Simulation summary

[DFT (r2SCAN)] ScNi₄Cu₈ [I4/mmm]: ε2^inter(0.5 eV) = 121, ε2^inter(0.75 eV) = 56, ε2^inter(1 eV) = 32, ε2^inter(1.25 eV) = 29, ε2^inter(1.5 eV) = 23, ε2^inter(2 eV) = 21
[DFT (r2SCAN)] MgZr₃Zn₄ [I4/mmm]: ε2^inter(3 eV) = 17, ε2^inter(5 eV) = 6.9
[DFT (r2SCAN)] YCu4Zn8 [I4/mmm]: ε2^inter(0.5 eV) = 136, ε2^inter(0.75 eV) = 78, ε2^inter(1 eV) = 43, ε2^inter(1.25 eV) = 25, ε2^inter(1.5 eV) = 20, ε2^inter(2 eV) = 14
[DFT (r2SCAN)] TiZn₄ [Imma]: ε2^inter(3 eV) = 12, ε2^inter(5 eV) = 13
[DFT (r2SCAN)] U₄Re₇Si₆ [Im-3m]: ε2^inter(3 eV) = 19, ε2^inter(5 eV) = 12
[r²SCAN+rVV10] Ta₂PtSe₂S₄ [C2/m]: ε2^inter(3 eV) = 8.1, ε2^inter(5 eV) = 11
[DFT (r2SCAN)] Sr₂Ag₄Zn₃Sn [P-4m2]: ε2^inter(0.5 eV) = 88, ε2^inter(0.75 eV) = 54, ε2^inter(1 eV) = 36, ε2^inter(1.25 eV) = 37, ε2^inter(1.5 eV) = 29, ε2^inter(2 eV) = 12
[DFT (r2SCAN)] La₅Si₃C [P6₃/mcm]: ε2^inter(3 eV) = 13, ε2^inter(5 eV) = 9.4
[DFT (r2SCAN)] CaCu₂GaGe [Imm2]: ε2^inter(0.5 eV) = 17, ε2^inter(0.75 eV) = 26, ε2^inter(1 eV) = 16, ε2^inter(1.25 eV) = 14, ε2^inter(1.5 eV) = 15, ε2^inter(2 eV) = 14
[DFT (r2SCAN)] PdPtAgAu [R3m]: ε2^inter(0.5 eV) = 63, ε2^inter(0.75 eV) = 60, ε2^inter(1 eV) = 46, ε2^inter(1.25 eV) = 34, ε2^inter(1.5 eV) = 27, ε2^inter(2 eV) = 16
[DFT (r2SCAN)] Mg₃Pd₂Ag₃ [P-62m]: ε2^inter(0.5 eV) = 103, ε2^inter(0.75 eV) = 35, ε2^inter(1 eV) = 22, ε2^inter(1.25 eV) = 15, ε2^inter(1.5 eV) = 7.5, ε2^inter(2 eV) = 4.4
[DFT (r2SCAN)] Ca₄MgPt [F-43m]: ε2^inter(3 eV) = 3.2, ε2^inter(5 eV) = 3.3
[DFT (r2SCAN)] one-dimensional long-period superstructure PdCu3 [P4/mmm]: ε2^inter(3 eV) = 9.5, ε2^inter(5 eV) = 5.2
[DFT (r2SCAN)] Zr₂TaC₃ [I4/mmm]: ε2^inter(0.5 eV) = 12, ε2^inter(0.75 eV) = 15, ε2^inter(1 eV) = 6.7, ε2^inter(1.25 eV) = 6.5, ε2^inter(1.5 eV) = 6.3, ε2^inter(2 eV) = 7.7
[DFT (r2SCAN)] LaHfTaIr₂ [I-4m2]: ε2^inter(3 eV) = 11, ε2^inter(5 eV) = 11
[r²SCAN+rVV10] NbS₂ [R-3m]: ε2^inter(3 eV) = 2.4, ε2^inter(5 eV) = 10